ScCoC2 (No. 38) was studied in PBEsol+DMFT, where its highest long-lived on-site d-electron moment in the paramagnetic (PM) phase equals 0.131 μ_B, its max. instantaneous d moment equals 1.418 μ_B and its quasiparticle mass renormalisation equals 1.262.
Within r2SCAN, ordered Sn0.125Ge0.75Si0.125 (No. 156) is found to have a lowest zone-centre optic mode frequency (negative when imaginary) of 46.26 cm⁻¹, a Tr(κL)/3 at room temperature of 30.14 W/(m·K), a phonon thermal conductivity perpendicular to the c-axis at room temperature of 34.85 W/(m·K), a κph ∥ c at room temperature of 20.70 W/(m·K) and a direction-averaged lattice contribution to the thermal conductivity at room temperature with every element isotopically pure of 34.24 W/(m·K).
Within PET-OMat-S (machine-learned potential), Ni3Sn4 (No. 12) (remark: without LO-TO splitting) is found to have a highest optical phonon frequency at Γ of 237 cm⁻¹.
ordered AuBr0.5I0.5 (No. 113) (pressurized to 2 GPa) was studied in HSE06+D3(BJ), where its calculated lowest direct bandgap equals 2.427 eV.